1. MgAg2SnS4 (P-42m): DFT (PBEsol) hole effective mass m_h* harmonically averaged over directions 0.280 m0, VRH shear modulus G 15.44 GPa, VRH Young's modulus 42.77 GPa, elastic stiffness coefficient c11 73.36 GPa, elastic stiffness coefficient c12 56.70 GPa
2. CSi₃Ta₈ (P422, #89): DFT (PBEsol) atomic volume 15 A^3/atom
3. strontium monoaluminate (Fd-3m, #227): DFT (r2SCAN) min. optical phonon freq. at Γ (imag. as negative) 140.8 cm-1
4. AgBTe₂ (C2/m, #12): PET-MAD-S 1.6 (machine-learned potential) formation energy 0.1 eV atom⁻¹